Simulation summary

| Formula | Space group | Case | Functional | Remark | Result |
|---|---|---|---|---|---|
| orthorhombic Al6PAs3Sb2 | Pmm2 | neutral V_{As} center (site 2 of 3), 24-atom cell, from the pure elements | SCAN | doubtful: it includes the strain energy of another functional's geometry | ΔE_f 3.81 eV |
| monoclinic Co3Al4 | C2/m | (001) slab, 9.0 Å film | DFT (PBEsol) | - | nearest-neighbor distance averaged over all atoms 2.363 Å; separation of the film's two opposite outermost atomic planes 7.411 Å; minimum distance between any two atoms 2.338 Å |
| monoclinic Cd3HgTe4 | Pm | neutral Cd_{Hg} center, 32-atom cell, from the pure elements | PET-OMat-S+D3(BJ) (machine-learned potential) | - | ΔE_f -0.55 eV |
| orthorhombic TaWSi4 | Cmmm | neutral Si_{W} center, 36-atom cell, from the pure elements | r2SCAN+SOC | doubtful: it includes the strain energy of another functional's geometry | ΔE_f 4.23 eV |